Computed values

- cubic Pt3Al: DFT-PBEsol D(E) averaged from about 0.2 eV below to about 0.2 eV above E_F 0.656 states/eV per atom, mean Fermi velocity ⟨v_F⟩ 3.866 10⁵ m/s
- hexagonal AlCu in P6/mmm, uniaxial [1-100] strain of -1.2%: DFT (LDA) D(E) averaged from about 0.2 eV below to about 0.2 eV above E_F 0.293 states/eV per atom, elastic strain energy 0.944 meV per atom, uniaxial tensile stress (negative in compression) -1.786 GPa
- tetragonal CaCu2As2 in I4/mmm: DFT (LDA) D(E) averaged from about 0.2 eV below to about 0.2 eV above E_F 0.375 states/eV per atom
- Au3Cu in Pm-3m, -1.5% uniaxial strain along [111]: r2SCAN+D3(BJ) D(E) averaged from about 0.2 eV below to about 0.2 eV above E_F 0.302 states/eV per atom, mean Fermi velocity ⟨v_F⟩ 9.241 10⁵ m/s, elastic strain energy 1.248 meV per atom, uniaxial tensile stress (negative in compression) -1.806 GPa
- tetragonal TiPt2Ni in I4/mmm: DFT-HSE06 D(E) averaged from about 0.2 eV below to about 0.2 eV above E_F 0.349 states/eV per atom, mean Fermi velocity ⟨v_F⟩ 5.215 10⁵ m/s
- trigonal SnGeSi in P3m1, biaxially strained by +2% in the (0001) plane, cell otherwise fixed: DFT (LDA) D(E) averaged from about 0.2 eV below to about 0.2 eV above E_F 0.052 states/eV per atom
- tetragonal Ta3Mo in P4/nmm: DFT (LDA) D(E) averaged from about 0.2 eV below to about 0.2 eV above E_F 0.996 states/eV per atom
- tetragonal Cu2ZnPbSe4 in I-4, 6 GPa: r2SCAN-L D(E) averaged from about 0.2 eV below to about 0.2 eV above E_F 0.220 states/eV per atom